| formula | case | functional | remark | result |
|---|---|---|---|---|
| hafnon (hafnium orthosilicate) | Si-on-Hf antisite defect, charge 0, atom: O with 1 Si at 1.59 Å and 1 Hf at 1.99 Å, 3.0 Å from the defect | r2SCAN ΔSCF | such values missed their lab check | O 1s core-level shift relative to the perfect crystal -0.92 eV; initial-state term of ΔE_B(O 1s) (defective minus perfect crystal) -0.94 eV; core-hole screening component of the oxygen 1s XPS chemical shift vs. the defect-free crystal 0.02 eV |
| gaseous WCl3 | name: tungsten trichloride | B2GP-PLYP-D3(BJ)//ωB97X-D3(BJ) | not checked against measurements | vertical ionization potential 8.34 eV; VEA 1.53 eV; adiabatic electron affinity 1.74 eV; negative-ion vertical detachment energy 2.52 eV |
| surface reaction TaF₅(ads) + SiCl₃(ads) → TaF₄(ads) + SiCl₃F(ads) on Si-terminated TaSi₂(10-12) | - | rev-vdW-DF2 | this method missed its lab check; further bonds break past the saddle | activation energy relative to the separately adsorbed reactants 0.92 eV |
| M-phase (P21/c) ZrO₂ (-111) film with 10 layers of metal ions and vacuum on both sides | no adsorbates | r2SCAN+rVV10 | not checked against measurements | surface formation energy (mean of both faces) 1.36 J m⁻²; total energy relative to the bulk m-phase (P21/c) 188.4 meV per cation; abs(E_vac(top face) − E_vac(bottom face)) 0.00 eV |
| Zn/Si co-substituted AlN in the layered hexagonal phase, kept flat, with cation-site fractions of 8.33% and 8.33%, respectively | wz (0001) in-plane lattice, ε_∥ = +2%, 1 SQS, Al₄₀Zn₄Si₄N₄₈ | r2SCAN+rVV10 | - | effective number of nearest neighbors of N 3.8; average bond length l_av of N 1.861 Å |
| fcc Cu(111) / Ti-terminated C49 TiSi2(010) junction | bottom-to-top order, commensurate at 16:7 surface unit cells, ≤0.5% strain, close-packed directions aligned | r2SCAN | this method missed its lab check; an idealized interface | Cu/TiSi₂ work of adhesion, Cu lower and TiSi₂ upper 2.54 J m⁻² |
| clean CoO(100) | reaction Co* + WF6(g) → [1 W in Co's place, with 4 F adsorbed]* + CoF2(g) at a top Co atom (originally bonded to 5 O), 1.42 nm^2 surface supercell | HSE06-D3(BJ)//r2SCAN+rVV10 | not checked against measurements; the new atom lies far from the old one's site | ΔE_rxn of the conversion -0.36 eV |
| isolated neutral Ca–W atom pair | lowest-energy spin-unrestricted solution found | scalar-relativistic PBE0 | unlike r2SCAN's | number of spin-up minus spin-down electrons with the atoms 1.4 Å apart 2; number of spin-up minus spin-down electrons with the atoms 1.5 Å apart 2; number of spin-up minus spin-down electrons with the atoms 1.6 Å apart 2; number of spin-up minus spin-down electrons with the atoms 1.8 Å apart 2 |